Simulation summary

Pt$_5$Ni (Cmmm, #65), (131) slab, terminated by Pt5Ni over Pt5Ni by r²SCAN -> tensile surface stress averaged over directions 4.1 N/m
2H-WS2 (P63/mmc), Hf on W's site by HSE06 -> transition level above valence band (0/-1) 0.29 eV, transition level below conduction band (0/-1) 1.30 eV, transition level above valence band (-1/-2) 0.86 eV, transition level below conduction band (-1/-2) 0.72 eV
PdSe$_2$ (P2$_1$/c, #14), iodine substitutional on selenium, growth conditions most conducive to defect formation by r2SCAN+rVV10 with HSE06 band edges -> formation energy with Fermi level at valence band top (charge +1) 1.54 eV, formation energy with Fermi level at valence band top (charge 0) 2.01 eV, formation energy with Fermi level at valence band top (charge -1) 2.83 eV
SrNiF6 (R-3m) by r2SCAN with HSE06 band edges (remark: only lower bounds) -> p type limit above valence band 0.15 eV
BiYO$_4$ (P2/c, #13), magnesium substitutional on yttrium by r2SCAN with HSE06 band edges (remark: further charges may be stable) -> unpaired electrons (charge +3) 0.00, unpaired electrons (charge +2) 1, unpaired electrons (charge -1) 0.00
Mg$_x$Cu$_{1-x}$O (x = 0.75) (Fm$\bar{3}$m, #225), disordered solid solution by r²SCAN -> volume 9.4 Å³/atom
high-temperature clinoenstatite (MgSiO$_3$), chlorine substitutional on oxygen, Wyckoff position 8f (0.12, 0.25, 0.16), at the chemical potential limit most favorable to the defect by r2SCAN with HSE06 band edges (remark: further charges may be stable) -> formation energy with Fermi level at valence band top (charge +1) -1.62 eV, formation energy with Fermi level at valence band top (charge 0) 3.79 eV, formation energy with Fermi level at valence band top (charge -1) 9.01 eV
ZB InP, magnesium substitutional on indium adjacent to a cadmium substitutional on indium by HSE06 -> net spin moment (charge -1) 1 μB, net spin moment (charge -2) 0 μB